amorphous gallium-zinc oxide (1:2 Ga:Zn), O atom (bonded to 2 Ga and 2 Zn; 3.79 Å from the defect) at an O vacancy (charge 0; the missing O was bonded to 4 Zn; nearest metals Zn at 1.7 Å, Zn at 1.8 Å, Zn at 2.0 Å, Zn at 3.1 Å and Zn at 3.3 Å) / r2SCAN meta-GGA (remark: such values missed their lab check; a learned potential made the glass) / quadrupole coupling C_Q of ¹⁷O: -3.30 MHz / field-gradient asymmetry η: 0.34
COOH adsorbed on Mo(321) with a precoverage of 3.0 (CH3)3CN nm⁻², in-plane cell area 1.67 nm² / RPBE//rev-vdW-DF2 (remark: the same calculation in rev-vdW-DF2 missed its lab check on clean surfaces; the layer rearranges into a lower form than its reference; the search may have missed a lower arrangement of the layer) / formation energy (against H2O(g), CH4(g) and H2(g)): 2.02 eV
an O vacancy with added N near the interface of SiO2 on the polar faces of 4H-SiC, 0.7 Å into the amorphous SiO2 from interface 2, the C face, (000-1), of 4H-SiC against SiO2 / TASK (remark: one site in one model; the same calculation in HSE06 missed its lab check) / transition level above valence band of 4H-SiC (+1/0): 0.26 eV / transition level above valence band of 4H-SiC (0/-1): 1.68 eV
tungsten disilicide (WSi2) (No. 139), point defect Ir_i / r2SCAN meta-GGA / Bader charge of Ir: -3.28 e / magnetic moment of Ir: 0 μB / relaxation volume: 28.0 Å³ / shortest Ir-Si distance: 2.17 Å / shortest Ir-W distance: 2.67 Å
carbon (C) (No. 227), Be_C-V_C, charge -1, spin 1/2, about Cs symmetry, nucleus: C with 3 C at 1.50 to 1.51 Å, with the most spin / HSE06 hybrid DFT / isotropic ¹³C hyperfine coupling a: 231 MHz / axial ¹³C hyperfine coupling b (A∥ = a + 2b): 58.3 MHz / net spin on the atom (in its Voronoi cell): 0.541 electrons / net s spin on the atom (in its PAW sphere): 0.042 electrons / net p spin on the atom (in its PAW sphere): 0.323 electrons
bixbyite indium(III) oxide (No. 206), Ge_In-Mg_In, charge 0, on the In site with 6 O at 2.18 Å and the In site with 6 O at 2.13 to 2.23 Å, atom: Mg with 6 O at 2.06 to 2.38 Å, part of the defect / r2SCAN meta-GGA / Bader charge of Mg (ground state): 1.70 e
gas-phase reaction Co(triaz)3 → Co(triaz)2 + triaz, triaz: 1,3-diisopropyltriazenido / ωB97M-V//PBE0-D3(BJ) (remark: not checked against measurements; the functionals disagree widely; a ground state's spin is unsure) / Gibbs energy of reaction at 500 K and 1 bar: 46 kJ/mol / Gibbs energy of reaction at 700 K and 1 bar: -13 kJ/mol
In in place of one N atom 4.3 Å below the TiN(100) surface / rev-vdW-DF2 (remark: run without spin, though it may be magnetic) / height of In above the clean surface's top atoms: -4.19 Å / displacement of In from the lattice site: 0.11 Å / distance from In to the nearest Ti: 2.36 Å / Bader charge of In: -0.53 e / largest displacement of a host atom: 0.43 Å
wurtzite gallium(III) nitride, Sn_Ga-H_i, total spin moment of 1 μB in the +1 charge state and 0 μB in the 0 charge state, with a metastable structure in the 0 charge state / HSE06 hybrid DFT (remark: one charge is never the lowest (negative U); such energies were too low in their lab check) / vertical emission energy if radiative (electron capture at charge +1): 0.28 eV / vertical photoionization energy (electron release from charge 0): 1.91 eV / vertical emission energy if radiative (hole capture at charge 0): 1.30 eV / vertical photoionization energy (hole release from charge +1): 2.93 eV
gaseous F3NO, name: trifluoramine oxide / binary-encounter-Bethe (BEB) theory on G0W0 levels//ωB97X-D3(BJ) (remark: not checked against measurements) / total electron-impact ionization cross section at 200 eV: 6.05 Å² / total electron-impact ionization cross section at 500 eV: 4.06 Å² / total electron-impact ionization cross section at 1000 eV: 2.60 Å²
2H-MoTe2 (P63/mmc), Br on Te's site / r2SCAN+rVV10 with HSE06 band edges (remark: this method missed its lab check on levels) / zero phonon line (hole capture at charge 0): 1.00 eV / relaxation energy (hole capture at charge 0): 0.12 eV / mean phonon energy (hole capture at charge 0): 22 meV / lower bound on the Huang Rhys factor (hole capture at charge 0): 5.4 / classical barrier to nonradiative capture (hole capture at charge 0): 1.70 eV / emission width at 300 K (hole capture at charge 0): 0.19 eV
a-InGaZnO (In:Ga:Zn = 1:3:2), O atom (bonded to 1 In and 2 Ga; 3.54 Å from the defect) at interstitial H (charge -1; as a hydroxyl; nearest metals Ga at 2.4 Å, Zn at 2.4 Å, In at 2.7 Å, Ga at 3.0 Å and Ga at 3.0 Å) / r2SCAN meta-GGA (remark: not checked against measurements; a learned potential made the glass; metals trap two of the electrons, and in HSE06 such forms are almost never as stable as charge +1; without the cell's charged background, about 0.2 eV higher per unit of positive charge; with the core hole its sign may differ) / initial-state O 1s binding-energy shift (relative to its element's mean in the defect-free film): -0.29 eV / initial-state O 1s binding-energy shift (relative to the same atom without the defect): -0.36 eV